[HSE06] ScGa4AlP6 in P3m1: calculated electronic band gap = 1.71 eV
[HSE06] trigonal Ca3Hf2PbO9 in No. 164: calculated electronic band gap = 4.57 eV